formula	case	method	remark	a_iso(¹¹⁵In) [MHz]	principal value of A(¹¹⁵In) with the smallest magnitude [MHz]	principal value of A(¹¹⁵In) with the second-largest magnitude [MHz]	largest-magnitude principal value of the ¹¹⁵In hyperfine tensor [MHz]
underdense amorphous InGaZnO₄ of density 5.53 g/cm³	In atom (neighbours O at 2.07, 2.15, 2.23, 2.24, 2.25 and 2.34 Å; nearest metal Ga at 3.09 Å; 4.01 Å from the defect) at an O vacancy (charge +1; the missing O was bonded to 2 In and 1 Zn; nearest metals In at 2.1 Å, In at 2.1 Å, Zn at 2.7 Å, Zn at 3.6 Å and Zn at 3.7 Å)	HSE06 on r2SCAN geometries	not checked against measurements; a learned potential made the glass; it may ionize in a larger cell; this method's Ga and In couplings were 30 to 70% too small in two measured radicals; the isotropic part lacks core polarization; this form is never the stable one in HSE06	70.6	70.4	70.5	71.0